Mo3C2 [C2/m] by DFT-r2SCAN → energy of formation -0.08 eV per atom [lab value: Mo3C2 (phase not stated): formation enthalpy = -64 kJ/mol]
Ag2CO3 [P21/m], at 10 GPa by DFT-HSE06 → lowest optical phonon at the zone centre (negative if imaginary) 26.69 cm⁻¹
N2S3O [Cc], P = 4 GPa by MACE-MPA-0+D3(BJ) (machine-learned potential) (remark: doubtful: it relaxed to a cell whose proportions differ from the given one's by over 8%; without LO-TO splitting) → top optical phonon 1004 cm⁻¹
Cr2MoRh6Pt3 [C2/m] by DFT-r2SCAN → density of states within about 0.4 eV of the Fermi level 0.964 states/eV per atom, spin polarisation near the Fermi level 34.56 %, highest zone-centre vibration of the computed cell 241.9 cm⁻¹, largest spin moment on one atom 3.019 μB
WC-type zirconium monotelluride, under uniaxial strain of +1.5% in the [11-20] direction by WC → lowest optical phonon at the zone centre (negative if imaginary) 200.1 cm⁻¹
BaPtIrGe2 [I-4m2] by PET-OMAD-S (machine-learned potential) → energy of formation -0.66 eV per atom
CaRu2GeAs [I4mm], +1% biaxial strain in the (100) plane by optB88-vdW → volume 18.8 Å³ per atom
V2WRh [P4/mmm] by DFT-r2SCAN → energy of formation -0.22 eV per atom